| formula | functional | remark | single-path rate of adatom descent at the step via the hopping mechanism at 25 °C [s⁻¹] | single-path rate of adatom descent at the step via the hopping mechanism at 100 °C [s⁻¹] | single-path rate of adatom descent at the step via the hopping mechanism at 250 °C [s⁻¹] | single-path rate of adatom descent at the step via the hopping mechanism at 400 °C [s⁻¹] |
|---|---|---|---|---|---|---|
| Cu self-adatom at a close-packed step on Cu(100), Al impurities filling alternate edge positions | transition-state theory on PBEsol with r2SCAN+rVV10's prefactor | the same calculation in r2SCAN+rVV10 missed its lab check on barriers; the added element's arrangement is assumed | 1.0 | 340 | 260000 | 1e+07 |